Computed values

HISS run on monoclinic HfO2, Sn substituting for Hf (SnHf), spin state with total moment 0 μB for defect charge 0 and 1 μB for defect charge -1 (remark: one charge is never the lowest (negative U); from an extrapolated curve; such barriers missed their lab check, and real ones can be far lower) finished: electron capture barrier Eb (classical, CCD, initial charge state q = 0) = 0.02 eV, nonradiative electron capture barrier in the Marcus approximation, charge state 0 before capture = 0.03 eV